First-principles data

Q: What does LDA give for CuFeSeTe in Pmm2?
A: The largest local spin magnetic moment μ_spin is 2.840 μ_B.

Task: estimate the PBE result for CrAu4Ag in Cmc2_1, #36.
Answer: largest local spin magnetic moment μ_spin 3.710 μ_B

Q: What does PBE+U give for Tl6CoO4 in P4_2/nmc, #137?
A: The largest local spin magnetic moment μ_spin is 2.640 μ_B.

Q: What does PBE+U give for LiSr3VO6 in R-3c, #167?
A: The largest local spin magnetic moment μ_spin is 0.000 μ_B.

Q: What does PBE+U give for K2FeV2O7 in P-42_1m, #113?
A: The largest local spin magnetic moment μ_spin is 3.710 μ_B.

Task: estimate the PBE result for Sc3Mn2Ge3 in Cmcm, #63.
Answer: largest local spin magnetic moment μ_spin 2.700 μ_B

Task: estimate the PBE+U result for GdPd2Ga in Pnma, #62.
Answer: largest local spin magnetic moment μ_spin 6.920 μ_B

Task: estimate the LDA (VWN) result for Ta2VO6 in P42/mnm (spins alternating (001) planes).
Answer: largest local spin magnetic moment μ_spin 1.865 μ_B